At the r2SCAN+rVV10, calibrated level, Cu4Sn3Sb (P3m1) (element: Sn) shows a ¹¹⁹Sn Mössbauer isomer shift of 2.12 mm/s.